Ga4Cu4NiIr [P4mm], -2.25% uniaxial deformation along [001] by DFT (PBEsol) → average volume per atom 13 Å3/atom
NiFeS4 [P2/m], -1% uniaxial deformation along [100] by DFT (LDA) → average volume per atom 13 Å3/atom
TiMgSe3 [Cm] by MACE-MPA-0 (machine-learned potential) → average volume per atom 23 Å3/atom
ZrNbSi2O8 [I-4m2], +1.2% uniaxial deformation along [001] by DFT (PBEsol) → average volume per atom 11 Å3/atom
ordered Ge0.375Si0.625 [Cm], pressure: 2 GPa by Tersoff (force field) → average volume per atom 21 Å3/atom
HfTiN [Cmmm], -1.2% uniaxial strain along [010] by DFT (PBE) → average volume per atom 14 Å3/atom
ordered W0.5Mo0.5O3 [P4mm] by DFT (PBE) → average volume per atom 14 Å3/atom
TaVSi2 [Pmmm] by SCAN → average volume per atom 14 Å3/atom